First-principles data

Within HSE06, Sn2AuPt9 (space group P4/mmm, no. 123) (ε_biax = +3% in the (001) plane) is found to have a volume of 16.2 A^3/atom. Within HISS, Zr2NbCo2 (space group Immm) is found to have a lowest zone-center optical phonon frequency (negative if imaginary) of 116.0 cm^-1. NbNaCs2OCl5 (space group I4mm, no. 107) was studied in LDA (remark: doubtful: the average over energy may be far from the value at the Fermi level itself, and can even change the other way), where its density of states N(E) averaged over approximately EF ± 0.2 eV equals 0.472 states/eV per atom. OsGe (space group P2_13, no. 198) was studied in HSE06, where its calculated lowest direct bandgap equals 1.004 eV.